Simulation summary

We ran HSE06+D3(BJ) on a 2D form of monoclinic BiIn3Sb2Te9 (Cm, monoclinic) (2-layer) and found that its computed band gap is 0.5 eV.
We ran r²SCAN+rVV10 on the (101) surface of tetragonal CoAuSn4 (P4/mmm, tetragonal) (3.7 Å thin film) and found that its computed band gap is 0.0 eV.
We ran DFT-r2SCAN on MnFe4Ni (Amm2) and found that its computed band gap is 0.0 eV.
We ran DFT-r2SCAN on tetragonal Mg2Mo4Ni5Rh (I4/mmm, tetragonal) and found that its computed band gap is 0.0 eV.
When the (110) surface of Ti2WAl (P4/mmm) (4.6 Å film) is calculated with DFT-HSE06, the computed band gap is 0.0 eV.
We ran DFT-HSE06 on the (010) surface of monoclinic Cu2HfS3 (P21/m, monoclinic) (7.3 Å thin film) and found that its computed band gap is 2.3 eV.
We ran DFT-HSE06 on the (110) surface of Mg4In3Ga (P4/mmm) (9.1 Å film) and found that its computed band gap is 0.0 eV.
When the (11-20) surface of trigonal FeCo3Ni2 (P3m1, trigonal) (4.9 Å thin film) is calculated with DFT-PBEsol, the computed band gap is 0.0 eV.